- MgAg₈In₂ (C2/m): r2SCAN meta-GGA bulk modulus B 88 GPa
- C₈H₁₆Au₂N₈Ni (C2/m): r2SCAN+rVV10 nitrogen 2p occupation number per atom 3.8, occupied N 2p band center relative to the valence band maximum -5.20 eV, hydrogen 1s occupation number per atom 0.6, occupied H 1s band center relative to the valence band maximum -6.61 eV
- Sc₆In₂N (Fm3̄m): r2SCAN meta-GGA reflectance at 450 nm 46 %, reflectance at 550 nm 42 %, reflectance at 633 nm 50 %, reflectance at 650 nm 49 %
- BaSrMgRh (R3m): r2SCAN+rVV10 (remark: metallic, and in good metals electrons carry most of the heat) K/G 3.94, speed of longitudinal sound waves 2.56 km s⁻¹, vt 1.12 km s⁻¹, mean sound speed 1.26 km s⁻¹, Debye characteristic temperature 113 K, minimal lattice thermal conductivity (k_min) 0.24 W/m-K